DFT results

Within DFT (r2SCAN), Y5Al2Se2 (Cmce, orthorhombic) is found to have a field gradient Vzz (Al) of 1.18 ×10²¹ V/m², a field gradient's asymmetry (Al) of 0.03, a quadrupole coupling size (Al) of 4.17 MHz, a highest NQR line (Al) of 1.25 MHz, a field gradient Vzz (Se) of 2.38 ×10²¹ V/m² and a field gradient's asymmetry (Se) of 0.21.
Within DFT (r2SCAN), U2Pt2In (P4/mbm) is found to have a field gradient Vzz (Pt) of 28.1 ×10²¹ V/m² and a field gradient's asymmetry (Pt) of 0.42.
Within DFT (r2SCAN), BaAuGa3 (I4mm, tetragonal) is found to have a field gradient Vzz (Au) of -5.18 ×10²¹ V/m² and a field gradient's asymmetry (Au) of 0.00.
Within r2SCAN+rVV10, RbNaHg2Br6 (R-3, rhombohedral) is found to have a field gradient Vzz (Hg) of 0.75 ×10²¹ V/m², a field gradient's asymmetry (Hg) of 0.00, a quadrupole coupling size (Hg) of 7.02 MHz and a highest NQR line (Hg) of 3.51 MHz.
AuIn2Te (Pmn2_1, orthorhombic) was studied in r2SCAN+rVV10, where its field gradient Vzz (Au) equals -20.1 ×10²¹ V/m², its field gradient's asymmetry (Au) equals 0.04, its quadrupole coupling size (Au) equals 265 MHz and its highest NQR line (Au) equals 133 MHz.
Cs3Tl3HgBr8 (R-3m) was studied in r2SCAN+rVV10, where its field gradient Vzz (Hg) equals -1.50 ×10²¹ V/m², its field gradient's asymmetry (Hg) equals 0.00, its quadrupole coupling size (Hg) equals 14.1 MHz and its highest NQR line (Hg) equals 7.03 MHz.
Within DFT (r2SCAN), V12Rh3Pt (Pmmm, orthorhombic) is found to have a field gradient Vzz (Pt) of -0.27 ×10²¹ V/m² and a field gradient's asymmetry (Pt) of 0.65.
Within DFT (r2SCAN), BaAu2Al (P6_3/mmc, hexagonal) is found to have a field gradient Vzz (Au) of 26.7 ×10²¹ V/m² and a field gradient's asymmetry (Au) of 0.00.